Simulation summary

With r²SCAN, we obtain for LiInMo2O8 (space group C2/c) an εs of 16.1.
Calculations on Zn3BeS4 (space group R3m) with r²SCAN yield an εs of 8.4.
Calculations on AlCrW2O8 (space group P2/c) with r²SCAN+U and HSE06 yield an εs of 17.7.
Calculations on GaPOS3 (space group P1) with r²SCAN yield an εs of 7.1.
Calculations on MgZnSeS (space group P3m1) with r²SCAN yield an εs of 7.8.
Calculations on Cd2GeSiP4 (space group I-4) with r²SCAN yield an εs of 12.7.
With r²SCAN+U+rVV10 and HSE06, we obtain for Mn(H2PO4)2·4H2O (space group P-1) an εs of 5.4.
With r²SCAN, we obtain for Ba2Mg3F10 (space group C2/m) an εs of 9.7.